Computed values

r²SCAN on r²SCAN+rVV10 geometries predicts that a Cl atom (bonded to 3 Mo of the surface; one of 3 alike) of reacted GaCl3 (split into Ga (on Mo) and 3 × Cl (on Mo)) on clean Mo(110) (adsorption density 0.89 nm⁻²) (remark: other products may be lower) has a Bader charge of Cl (ground state) of -0.64 e, a Bader charge of Cl (with the core hole, counting its charge) of -0.12 e, an adsorbate's gain of Bader electrons with the core hole (which overstates the charge transfer) of 0.58 and a range of the initial-state Cl 2p3/2 shifts over the like atoms (highest less lowest) of 0.12 eV.

r²SCAN on r²SCAN+rVV10 geometries gives a Cl atom (in Cl2HMoO2; bonded to Mo; accepting an H bond from O; one of 2 alike) of the adsorbed product of the step O-MoOCl3* + H2O → O-MoOCl2(OH)* + HCl (earlier: MoOCl4 binds at O-H and loses Cl as HCl) on α-cristobalite SiO2(101) with 4.9 single silanols per nm² (coverage 0.61 per nm²) (remark: the product may have lower forms) a Bader charge of Cl (ground state) of -0.54 e, a Bader charge of Cl (with the core hole, counting its charge) of 0.09 e, an adsorbate's gain of Bader electrons with the core hole (which overstates the charge transfer) of 0.21 and a range of the initial-state Cl 2p3/2 shifts over the like atoms (highest less lowest) of 0.29 eV.